Calculated properties

- Sc₄NO₃ (Pm-3m, cubic): optB86b-vdW formation energy -2.98 eV/atom
- Ca₃NSb (Pm-3m, cubic): WC calculated smallest direct gap 0.341 eV
- HfTeSe2S2 (P-1): HSE06+D3(BJ) calculated band gap 1.19 eV
- ZnSiN₂ (zinc silicon nitride) (R-3m, rhombohedral): GGA-PBEsol lowest optical phonon at the zone centre (negative if imaginary) 96.12 cm⁻¹, mean electronic relative permittivity 6.745, long-wavelength refractive index (mean over directions) 2.597, birefringence (extraordinary less ordinary index) 0.157 [measured: ZnSiN2 (Pna21): refractive index 2.18 (film, at 676.4 nm, in the basal plane, TM guided mode, assumed to be n_y)]
- FeMn₄ (I4/m, tetragonal), with the lattice vectors of FeNi₄: r²SCAN magnetic moment 0.67 μB/atom
- RuSn₂ (I4/mcm, tetragonal), biaxial ε_∥ = +2%, (110) plane: GGA-PBEsol (remark: without LO-TO splitting) highest zone-center phonon 221 cm-1
- Ti₄Ir₃RhSb₄ (P-43m, cubic): r²SCAN density 9.780 g/cm³, mean distance to the nearest neighbour 2.645 Å, lattice constant a 6.132 Å, mean distance from Rh to its 8 nearest neighbours 2.650 Å, mean distance from Ir to its 8 nearest neighbours 2.657 Å
- InGaAlN₃ (Cm, monoclinic), biaxial ε_∥ = +0.8%, (010) plane: GGA-PBEsol volume 12.4 Å³/atom
- BeHgZnTe₃ (Imm2, orthorhombic): LDA (remark: doubtful: it includes the strain energy of another functional's geometry) formation energy -0.26 eV/atom
- Mg₄ZnO₅ (Immm, orthorhombic), biaxial ε_∥ = -1%, (010) plane: LDA volume 9.1 Å³/atom
- YAu₄Sn (P6/mmm, hexagonal): HSEsol volume 20.0 Å³/atom
- RbKMg₂Sb₂ (P4mm, tetragonal): vdW-DF2 formation energy -0.65 eV/atom
- TiCo3Al2 (P4/mmm): r²SCAN (remark: doubtful) formation energy -0.51 eV/atom
- SrSnHgO₂Cl₂ (Cm, monoclinic): DD-r²SCANH calculated smallest direct gap 4.414 eV
- HfZnAl₂ (Cmmm, orthorhombic): r²SCAN lattice constant a 5.719 Å, lattice constant b 5.722 Å, lattice constant c 3.996 Å, density 7.565 g/cm³, mean distance to the nearest neighbour 2.843 Å, mean distance from Hf to its 12 nearest neighbours 2.849 Å
- Sn₂PbSi (P3m1, trigonal): r²SCAN density of states within about 0.2 eV of the Fermi level 0.170 states/eV per atom
- IrSn2 (Fm-3m): RPA@r²SCAN formation energy -0.33 eV/atom
- OsTlOCl₄ (C2/m, monoclinic), under biaxial strain of +3% in the (100) plane, other dimensions fixed: HISS density of states within about 0.2 eV of the Fermi level 0.298 states/eV per atom
- Si₃Ge₂Sn (I-4m2, tetragonal), ε_[001] = -2.4%, uniaxial: PET-MAD-S 1.6 (machine-learned potential) (remark: without LO-TO splitting) highest zone-center phonon 463 cm-1
- CuAu-ordered copper indium telluride: PET-OMAD-S (machine-learned potential) formation energy -0.21 eV/atom [measured: CuInTe2 (I-42d): formation enthalpy -107.1 kJ/mol]
- Be₅Pd (F-43m, cubic): OFR2 density of states within about 0.2 eV of the Fermi level 0.147 states/eV per atom
- W₃MoS₄O₄ (Pm, monoclinic), ε_[100] = -2%, uniaxial: HISS calculated band gap 1.52 eV
- Na3ScO3 (Pm-3m): GGA-PBEsol Poisson's ratio (Hill average) 0.229, longitudinal speed of sound in a polycrystal 7.827 km/s, transverse speed of sound in a polycrystal 4.639 km/s, elastic Debye temperature 656.1 K
- AgCd2AlS4 (I-42m): GGA-PBEsol elastic constant C33 79.17 GPa, elastic constant C44 26.64 GPa, Poisson's ratio (Hill average) 0.368, longitudinal speed of sound in a polycrystal 4.551 km/s, transverse speed of sound in a polycrystal 2.079 km/s, elastic Debye temperature 246.6 K
- PbSr3S4 (P4/mmm): GGA-PBEsol static dielectric constant 38.3
- MgInNO (Pmc2₁, orthorhombic): r²SCAN formation energy -1.30 eV/atom
- In2Al2AsP3 (P3m1): HSE calculated smallest direct gap 1.689 eV
- ZrTiNbAu (Cmm2, orthorhombic): PET-OMat-S (machine-learned potential) volume 18.8 Å³/atom
- wurtzite-derived Mg₂SbN₃ (Cmc2₁, orthorhombic): LDA formation energy -0.65 eV/atom
- CdAs₂ (cadmium diarsenide) (I4₁22, tetragonal), ε_[110] = -0.75%, uniaxial: DD-r²SCANH calculated band gap 0.97 eV [measured: unstrained CdAs2 (I4122): band gap 1.0 eV (298 K)]
- SrSi2-type barium disilicide, +1.5% [001] uniaxial strain, lateral dimensions fixed: GGA-PBEsol energy relative to the unstrained cell 1.522 meV/atom, uniaxial stress, positive in tension 1.288 GPa
- LaAg₂InO₄ (P-3m1, trigonal): HSE calculated band gap 1.75 eV